LAK gives Pb2GeO4 (I4/mmm) a threshold energy for strong absorption (10 per micrometer) of 3.700 eV, a R at 589 nm of 19.01 %, a real part of the complex refractive index at 589 nm of 2.546, a k at 589 nm of 0.000, a real part of the complex refractive index at 193 nm of 2.653 and a k at 193 nm of 1.533.
DFT-LDA predicts that monoclinic Sn3PbO8 (No. 6) (+2% biaxial strain in the (001) plane, other dimensions held) has a threshold energy for strong absorption (10 per micrometer) of 2.077 eV, a R at 589 nm of 20.50 %, a real part of the complex refractive index at 589 nm of 2.547, a k at 589 nm of 0.483, a real part of the complex refractive index at 193 nm of 2.221 and a k at 193 nm of 0.539.
HSE06+D3 gives tetragonal O (No. 136) (at 8 GPa) a threshold energy for strong absorption (10 per micrometer) of 7.629 eV, a R at 589 nm of 3.702 %, a real part of the complex refractive index at 589 nm of 1.476, a k at 589 nm of 0.000, a real part of the complex refractive index at 193 nm of 1.662 and a k at 193 nm of 0.000. Experiment gives O2 (solid) at ambient pressure a refractive index of 1.25 (4 K).
r2SCAN meta-GGA predicts that hexagonal CsRbLa2O4 (No. 187) (-1% uniaxial strain along [1-100]) has a threshold energy for strong absorption (10 per micrometer) of 4.636 eV, a R at 589 nm of 11.17 %, a real part of the complex refractive index at 589 nm of 2.004, a k at 589 nm of 0.000, a real part of the complex refractive index at 193 nm of 2.262 and a k at 193 nm of 0.830.
DFT (PBEsol) predicts that monoclinic Cd8S6TeSe (No. 6) has a threshold energy for strong absorption (10 per micrometer) of 2.648 eV, a R at 589 nm of 22.09 %, a real part of the complex refractive index at 589 nm of 2.748, a k at 589 nm of 0.247, a real part of the complex refractive index at 193 nm of 2.198 and a k at 193 nm of 1.846.
r2SCAN-L predicts that LiCu3ZrTe4 (P-43m) (+3.6% shear strain between [001] and [110]) has a threshold energy for strong absorption (10 per micrometer) of 2.104 eV, a R at 589 nm of 37.36 %, a real part of the complex refractive index at 589 nm of 4.088, a k at 589 nm of 0.467, a real part of the complex refractive index at 193 nm of 2.040 and a k at 193 nm of 2.011.
DFT (PBEsol) gives Mg2SiS4 (P-3m1) a threshold energy for strong absorption (10 per micrometer) of 3.975 eV, a R at 589 nm of 19.36 %, a real part of the complex refractive index at 589 nm of 2.571, a k at 589 nm of 0.000, a real part of the complex refractive index at 193 nm of 2.800 and a k at 193 nm of 1.646.
DFT (PBEsol) gives monoclinic SnSi5N8 (No. 6) (+6.75% shear strain between [010] and [001]) a threshold energy for strong absorption (10 per micrometer) of 4.229 eV, a R at 589 nm of 15.07 %, a real part of the complex refractive index at 589 nm of 2.269, a k at 589 nm of 0.000, a real part of the complex refractive index at 193 nm of 2.729 and a k at 193 nm of 0.781.
r2SCAN+rVV10 predicts that tetragonal Sr2Li2STeF2 (No. 99) has a threshold energy for strong absorption (10 per micrometer) of 4.276 eV, a R at 589 nm of 13.45 %, a real part of the complex refractive index at 589 nm of 2.158, a k at 589 nm of 0.000, a real part of the complex refractive index at 193 nm of 1.895 and a k at 193 nm of 1.324.
HSE06 hybrid DFT gives trigonal PbZn7S7Se (No. 156) a threshold energy for strong absorption (10 per micrometer) of 3.063 eV, a R at 589 nm of 19.53 %, a real part of the complex refractive index at 589 nm of 2.578, a k at 589 nm of 0.118, a real part of the complex refractive index at 193 nm of 2.862 and a k at 193 nm of 1.391.
DFT (PBEsol) predicts that orthorhombic Zn5CdGeO8 (No. 71) has a threshold energy for strong absorption (10 per micrometer) of 3.114 eV, a R at 589 nm of 17.23 %, a real part of the complex refractive index at 589 nm of 2.418, a k at 589 nm of 0.041, a real part of the complex refractive index at 193 nm of 2.168 and a k at 193 nm of 0.706.
r2SCAN+D3(BJ) predicts that orthorhombic AgCuS (No. 46) has a threshold energy for strong absorption (10 per micrometer) of 1.875 eV, a R at 589 nm of 34.45 %, a real part of the complex refractive index at 589 nm of 3.662, a k at 589 nm of 0.784, a real part of the complex refractive index at 193 nm of 1.952 and a k at 193 nm of 1.534.